a mean-field microkinetic model on rev-vdW-DF2 (worse than guessing on published processes) run on W deposition on an W(110) substrate by thermal ALD with sequential exposures to WOF4 and then N2H4, doses: 10 Pa for 2 s then 100 Pa for 10 s, with 5 s purges (remark: this model missed its lab check; saturation is unsure, as dense layers rebuild the surface; no growth of W, with solid W2N favoured; that may be false, as this functional puts deposition too far uphill) finished: net W growth per cycle (100 °C) = 0.00 atoms/nm², net W growth per cycle (200 °C) = 0.00 atoms/nm², net W growth per cycle (300 °C) = 0.00 atoms/nm²
r2SCAN run on a-In2O3, O atom (bonded to 4 In; 2.96 Å from the defect) at an O vacancy (charge +2; the missing O was bonded to 3 In; nearest metals In at 2.0 Å, In at 2.1 Å, In at 2.2 Å, In at 3.4 Å and In at 3.6 Å) (remark: not checked against measurements; a learned potential made the glass; without the cell's charged background, about 0.2 eV higher per unit of positive charge; with the core hole its sign may differ) finished: initial-state O 1s binding-energy shift (relative to its element's mean in the defect-free film) = -0.03 eV, initial-state O 1s binding-energy shift (relative to the same atom without the defect) = 0.14 eV
r2SCAN+rVV10 run on InMe3 adsorbed on hydroxylated monoclinic ZrO2(001), with 7.5 bridging OH per nm², undissociated, 0.93 molecules/nm² finished: deformation energy of the surface = 0.19 eV, deformation energy of the adsorbate = 0.16 eV, interaction energy of the deformed adsorbate and surface = -1.53 eV, nonlocal dispersion term of the adsorption energy = -0.44 eV
ωB97M-V/SMD//B3LYP-D4 run on HF2⁻-induced splitting of SiF3-Ge(SiH3)3 (SiGe model cluster) at its Si–Ge bond under aqueous conditions, microsolvated by 3 extra waters, 1 mol/L etchant, associative route (remark: this method missed its lab check) finished: electronic energy of the product complex relative to the separated reactants = -202.8 kJ/mol
r2SCAN+rVV10 run on Fe3 cluster adsorbed on monolayer WS2, prior to any reaction with the substrate (remark: this method missed its lab check; rests on an intact structure that is metastable against reacting with the surface; the flat form isn't level) finished: energy of the heaped or upright form less the flat-lying form = 0.06 eV
rev-vdW-DF2 run on an adlayer of hfac on Al/Cu-terminated θ-CuAl2(101), 1.88 nm² cell, hfac: hexafluoroacetylacetonate (remark: not checked against measurements; at best metastable in rev-vdW-DF2) finished: mean formation energy per adsorbate (3.2 per nm², against H2O(g), CH4(g), HF(g) and H2(g)) = 8.34 eV
HSE06 ΔSCF on r2SCAN geometries run on amorphous oxide of Ga and Zn in the atomic ratio 1:1, O atom (neighbours Ga at 1.93 Å (which has 5 O), Ga at 1.95 Å (4 O), Zn at 2.01 Å (4 O), Zn at 2.22 Å (4 O); 2.64 Å from the defect) at an O vacancy (charge 0; the missing O was bonded to 1 Ga and 3 Zn; nearest metals Zn at 1.4 Å, Zn at 1.8 Å, Zn at 2.1 Å, Ga at 2.2 Å and Ga at 3.5 Å) (remark: not checked against measurements; a learned potential made the glass) finished: core-level O 1s binding-energy shift (relative to its element's mean in the defect-free film) = -0.01 eV
harmonic transition-state theory on optB88-vdW//rev-vdW-DF2 run on SiBrI3* → SiI3* + Br* on Si-terminated HfSi(210) (b < c < a) (remark: the same calculation in rev-vdW-DF2 missed its lab check on barriers; an adsorbate has partly split; it probably has a faster way to split; a reactant or product has no intact minimum) finished: log10 of the backward rate constant in s⁻¹ (300 °C, per site at unit coverages) = 6.5
HISS run on corundum (Al2O3), Fe_i center, net magnetization 1 μB (q = +3), 0 μB (q = +2) (remark: the spin is unsure; such values missed their lab check) finished: vertical emission energy if radiative (electron capture at charge +3) = 5.83 eV, vertical photoionization energy (electron release from charge +2) = 8.31 eV, vertical emission energy if radiative (hole capture at charge +2) = 1.14 eV, vertical photoionization energy (hole release from charge +3) = 3.62 eV
r2SCAN run on cubic AsGa [F-43m], Be_i at the 90° As-core Shockley partial, Burgers vector 1/6⟨112⟩, line along ⟨110⟩, glide plane (111), core structure: glide set, with the double-period reconstruction, one defect per 16.0 Å of line (remark: not checked against measurements) finished: transition level above the bulk valence band (+2/0, in the bulk) = 0.55 eV
r2SCAN on r2SCAN+rVV10 geometries run on hydroxylated wurtzite ZnO(10-10) with 3.0 on-top OH, 3.0 μ-OH and 3.0 H2O per square nanometre, surface O atom (bonded to Zn, and to Si of the adsorbate; accepting 2 H bonds from O; 0.1 Å above the adsorbate-free surface's top heavy atom) beside the adsorbed product of the step O-H* + SiMe3(NMe2) → O-SiMe3* + HNMe2, coverage 0.75 × 10¹⁴ cm⁻² (remark: the product may have lower forms) finished: Bader charge of O (ground state) = -1.49 e, Bader charge of O (with the core hole, counting its charge) = -0.88 e
HSE06 on r2SCAN geometries run on a-Ga2O3, O atom (bonded to 3 Ga; 2.78 Å from the defect) at an O vacancy (charge 0; the missing O was bonded to 3 Ga; nearest metals Ga at 1.4 Å, Ga at 1.8 Å, Ga at 2.2 Å, Ga at 2.8 Å and Ga at 3.0 Å) (remark: such values missed their lab check; a learned potential made the glass) finished: quadrupole coupling C_Q of ¹⁷O = 5.25 MHz
HSE06 run on 4H-SiC [P63mc], Al on Si's site next to interstitial C, in its lowest form at each charge (remark: not checked against measurements) finished: change in formation energy at a hydrostatic volume change of -1.5% (charge 0) = 306 meV, change in formation energy at a hydrostatic volume change of +1.5% (charge 0) = -299 meV, change in formation energy at -2% biaxial strain in the (001) plane (charge 0) = 872 meV, change in formation energy at +2% biaxial strain in the (001) plane (charge 0) = -874 meV, change in formation energy at -1% strain under uniaxial stress along [100] in the most favourable orientation (charge 0) = 105 meV, change in formation energy at +1% strain under uniaxial stress along [100] in the most favourable orientation (charge 0) = -297 meV
r2SCAN+rVV10 run on substrate-free Hf0.5Zr0.5O2 film 8 cation layers thick, cut parallel to the (112) plane of the tetragonal P42/nmc crystal, 3.6 x 3.6 x 5.2 Å reference cell for hkl, interleaved Hf and Zr planes, top and bottom surfaces each with 3 HCl adsorbed per 37 Å² cell (remark: not checked against measurements; it may have no barrier to the lower form; sensitive to the arrangement of H; only metastable) finished: effective coordination number in cation layer 1 (counted from the face with the higher vacuum level) = 7.1, effective coordination number in cation layer 2 (counted from the face with the higher vacuum level) = 6.0, effective coordination number in cation layer 3 (counted from the face with the higher vacuum level) = 7.5, effective coordination number in cation layer 4 (counted from the face with the higher vacuum level) = 6.2, effective coordination number in cation layer 5 (counted from the face with the higher vacuum level) = 6.9, effective coordination number in cation layer 6 (counted from the face with the higher vacuum level) = 6.1
HISS run on interstitial H near the interface of HfO2 on In-terminated InP(001), 0.5 Å into the amorphous HfO2 from interface 2, the lower cation-terminated (001) face of InP against HfO2, bonded to 1 H at charge +1, bonded to 1 Hf + 1 In at charge -1 (remark: one site in one model; a metastable level in HSE06; the defect moves or rebonds away from this site; a charge may be bound only by the small cell; the same calculation in HSE06 missed its lab check) finished: transition level above valence band of InP (0/-1) = 1.68 eV
r2SCAN-D4/SMD//B3LYP-D4 run on aqueous cleavage of the Si-O bond of Si(C(CH3)3)(CH3)2-OSiH3 (a cluster model of a silylated oxide or low-k film) by HF with H3O⁺, with 3 extra waters treated explicitly, 1 mol L⁻¹ preassembled etchant, direct pathway involving no adduct (remark: this method missed its lab check) finished: Gibbs energy of the reactant complex relative to the separated reactants (25 °C) = 21.4 kJ/mol, Gibbs energy of the transition state relative to the separated reactants (Si-F forms, Si-O breaks and 3 H transfers, 25 °C) = 107.7 kJ/mol, Gibbs energy of the product complex relative to the separated reactants (25 °C) = 11.7 kJ/mol
G0W0@r2SCAN + r2SCAN+rVV10 relaxation energies run on monoclinic As2Se3, Rh_As center, 4e Wyckoff site, 3 Se neighbours, mean distance 2.42 Å (remark: less sure for a partly filled d or f shell; a charge may not be stable; not converged with the cell's size; not checked against measurements) finished: transition level above valence band (-1/-3) = 1.95 eV
DD-PBE0 on HSE06 geometries run on AlN, Ta_Al center, charge +1, spin 1/2, about Cs symmetry, nucleus: Al with 4 N at 1.87 to 1.91 Å, 3.03 Å from the atom with the most spin (remark: the isotropic part lacks core polarization) finished: isotropic ²⁷Al hyperfine coupling a = 40.3 MHz, axial ²⁷Al hyperfine coupling b (A∥ = a + 2b) = 1.15 MHz
PBEsol run on B1-phase ZnO with Na occupying 8.33% and Ga occupying 8.33% of cation sites, zero external stress, random alloy modelled by one Zn40Na4Ga4O48 SQS (remark: the same calculation in r2SCAN+rVV10 missed its lab check) finished: energy relative to the wurtzite phase = 133.4 meV per formula unit
HSE06 run on hexagonal La2O3, O_i-Hf_La associate, charge +2, spin 1/2, about C1 symmetry, nucleus: O with 1 O at 1.44 Å, 1 Hf at 2.27 Å and 3 La at 2.46 to 3.14 Å, part of the defect, 4.08 Å from the atom with the most spin finished: isotropic ¹⁷O hyperfine coupling a = -0.19 MHz, axial ¹⁷O hyperfine coupling b (A∥ = a + 2b) = -0.64 MHz, quadrupole coupling eQVzz/h of ¹⁷O = -17.7 MHz, field-gradient asymmetry η = 0.03, net spin on the atom (in its Voronoi cell) = 0.002 electrons, net p spin on the atom (in its PAW sphere) = 0.003 electrons
optB88-vdW//rev-vdW-DF2 run on reaction Ni(CH2CHCH2)* → Ni* + CH2CHCH2* on Si-terminated NiSi2(111) precovered with 15.6 Ni per nm², in-plane cell area 1.15 nm² (remark: the same calculation in rev-vdW-DF2 missed its lab check on clean surfaces' barriers; the saddle has no imaginary mode on a rigid slab; DFT didn't follow the whole path; the clean surface's value is doubtful; it binds differently on the clean surface) finished: energy of the transition state less that on the clean surface, both relative to the gas = 1.13 eV
LDA run on wurtzite AlN with Sr on 25% of the cation sites and Zr on 25% of the cation sites, stress-free, one quasi-random Al24Sr12Zr12N48 cell, uniform polarization reversal through the layered hexagonal structure (remark: not checked against measurements) finished: switching barrier = 150.1 meV per formula unit, energy of the reversed state relative to the start, with the dopants left in place = -2.2 meV per formula unit, spontaneous polarization (half the charge switched along c) = 94.8 μC/cm²
HSE06 on r2SCAN geometries run on amorphous In-Ga-Zn oxide (In:Ga:Zn = 1:4:1), O atom (bonded to 1 In, 1 Ga and 1 Zn at 1.84 to 2.04 Å), defect-free, quenched sample 4 (remark: such values missed their lab check; a learned potential made the glass) finished: quadrupole coupling C_Q of ¹⁷O = 5.85 MHz
rev-vdW-DF2 run on Si0.5Ge0.5(100) dimer row with OH on Si and H on Ge in every dimer, alternating side to side, band of the symmetric Si-C stretch of CH3 bonded to Si (mixed with the symmetric Si-O stretch of O bonded to two Si; the higher in wavenumber of 2 such; one mode per cell) at the reacting site after the step O-H* + SiMe3(NMe2) → O-SiMe3* + HNMe2, in-plane cell area of 1.2 nm² (remark: one random arrangement of the alloy; the product may have lower forms) finished: harmonic wavenumber = 639 cm-1